Calculations on Bi4NO4Br (C2/m) with SevenNet-0 (machine-learned potential) yield an energy of formation of -0.8 eV per atom.
With revPBE, we obtain for ScGeSbTe4 (Cmme) (remark: doubtful: it includes the strain energy of another functional's geometry) an energy of formation of -0.4 eV per atom.